DFT results

| Crystal | System | Theory | Remark | Minimum energy thermochemically required for the reaction at 0 K [eV] |
|---|---|---|---|---|
| Cl⁺ fragment ion production via e⁻ + GeClI → GeI + Cl⁺ + 2e⁻ in the gas phase | - | ωB97M-V//ωB97X-D3(BJ) | not checked against measurements | 16.93 |
| the gas-phase dissociative electron attachment e⁻ + TiCl(OH) → TiCl + OH⁻ | - | ωB97M-V//ωB97X-D3(BJ) | not checked against measurements | 3.53 |
| the gas-phase ion-pair formation e⁻ + Mo(C4H6) → Mo⁻ + 1,3-C4H6⁺ + e⁻ | ligand: butadiene | B2GP-PLYP-D3(BJ)//ωB97X-D3(BJ) | not checked against measurements; a ground state's spin is unsure | 9.65 |
| the gas-phase dissociative ionization e⁻ + Ta(NEt2) → Ta⁺ + NEt2 + 2 e⁻ | - | PBE0-D3(BJ)//ωB97X-D3(BJ) | not checked against measurements; an atom's spin-orbit lowering may be too small | 10.92 |
| gas-phase negative ion formation via e⁻ + MoClBr → MoCl⁻ + Br | - | CCSD(T)//ωB97X-D3(BJ) | not checked against measurements; a ground state's spin is unsure | 2.09 |
| ion-pair production in the gas phase (e + CF3CH2CF3 → CF3CH2CF2⁺ + F⁻ + e) | parent molecule: 1,1,1,3,3,3-hexafluoropropane | r²SCAN-D4//ωB97X-D3(BJ) | not checked against measurements | 10.23 |
| ion-pair production in the gas phase (e + CHBr2 → CHBr⁺ + Br⁻ + e) | - | CCSD(T)//ωB97X-D3(BJ) | not checked against measurements | 8.62 |
| gas-phase negative ion formation via e⁻ + WOBr2 → WOBr⁻ + Br | - | CCSD(T)//ωB97X-D3(BJ) | not checked against measurements; some of this molecule's thresholds have a large triples correction; a ground state's spin is unsure | 2.05 |
| the gas-phase dissociative ionization e⁻ + Te(OH)(OiPr) → Te(OH)⁺ + OiPr + 2 e⁻ | - | ωB97M-V//ωB97X-D3(BJ) | not checked against measurements | 11.01 |
| gas-phase negative ion formation via e⁻ + RhBr(CO)2 → Rh(CO)2⁻ + Br | - | CCSD(T)//ωB97X-D3(BJ) | not checked against measurements | 1.02 |
| gas-phase dissociative ionization e⁻ + Ge(O)Me2 → GeMe2⁺ + O + 2 e⁻ | - | CCSD(T)//ωB97X-D3(BJ) | not checked against measurements | 12.82 |
| gas-phase ion-pair formation e⁻ + SiCpMe → SiMe⁺ + Cp⁻ + e⁻ | - | PBE0-D3(BJ)//ωB97X-D3(BJ) | not checked against measurements | 8.39 |
| reaction Si(SiCl3)Cl2(g) + e⁻ → SiCl2⁻(g) + SiCl3(g) | - | CCSD(T)//ωB97X-D3(BJ) | not checked against measurements | 0.37 |
| dissociative electron capture by gaseous C2F5Br to give CF3CFBr + F⁻ | parent molecule: bromopentafluoroethane | CCSD(T)//ωB97X-D3(BJ) | not checked against measurements | 1.60 |
| reaction C2HF3(g) + e⁻ → CF2⁻(g) + CHF(g) | parent molecule: trifluoroethylene | r²SCAN-D4//ωB97X-D3(BJ) | not checked against measurements | 4.40 |
| free-electron attachment to vapor-phase MoO2Cl2(OH2) releasing one chlorine atom and leaving MoO2Cl(OH2)⁻ as a loosely bound adduct of its fragments | - | r²SCAN-D4//ωB97X-D3(BJ) | not checked against measurements; a ground state's spin is unsure | 1.89 |